Crystal & Functional & Remark & Net moment [μB per atom] \\
\hline
CsCl-type TiAu & r2SCAN+SOC & doubtful & 0.5 \\